Simulation summary

Ba2Pd17 in R-3m, (10-11)-oriented surface by DFT (r2SCAN) → E_vac − EF 3.8 eV
Zr2NbAlB8 in P6/mmm, (0001)-oriented surface by DFT (r2SCAN) → E_vac − EF 4.7 eV
Sr8Mn2FeN8 in C2/m, (110)-oriented surface by DFT (r2SCAN) → E_vac − EF 2.1 eV
TlSnTe2 in P-3m1, (10-10)-oriented surface by r2SCAN+rVV10 → E_vac − EF 4.9 eV